Computed values

A surface F atom (bonded to 2 Al; level with the surface's top heavy atom; one of 2 alike) of amorphous Al$_2$O$_3$ surface at a coverage of 7.2 F atoms per nm² was studied in r2SCAN+rVV10 (remark: one small patch, and a learned potential made the glass; the surface is metastable, as it has a lower form), where its shortest bond length F-Al equals 1.72 Å and its longest bond length F-Al equals 2.03 Å.